Simulation summary

half-Heusler TaCoSb(110) surface, 6.3 Å thick film by PBE => density of states within about 0.2 eV of the Fermi level 0.568 states/eV per atom
rutile-type silica(100) surface, 4.2 Å thick film by RPBE => surface energy 0.86 J/m² [expt.: SiO2 (phase not stated): mean surface energy 0.287 J/m²]
beta-tin nitride [P6_3/m, #176], sulfur atom occupying a nitrogen lattice site (site 2 of 2), substitution level 1/16 by r2SCAN+rVV10 => calculated gap between filled and empty levels 0.000 eV
Al2Cd [I4/mmm, #139], neutral antisite aluminum on the cadmium sublattice, 27-atom supercell by PBE+D4 => density of states within about 0.4 eV of the Fermi level 0.398 states/eV per atom
CsAlO2 [I41/amd], Ge substituting for Al, under -1% of biaxial strain in the (001) plane, 1 in 8 by PBEsol (remark: doubtful: a missing or small moment may come from starting with too little spin, or none) => substitution energy 5.69 eV
cubic europium(II) fluoride by PBEsol (remark: doubtful) => density of states within about 0.2 eV of the Fermi level 0.243 states/eV per atom, spin polarisation near the Fermi level 93.30 %
W2Re(001) surface [Fmmm, #69], 19.8 Å thick film by LDA => density of states at the Fermi level 0.846 states/eV per atom
FeB-type hafnium monosilicide(001) surface, 7.8 Å thick film by r²SCAN => density of states within about 0.2 eV of the Fermi level 0.697 states/eV per atom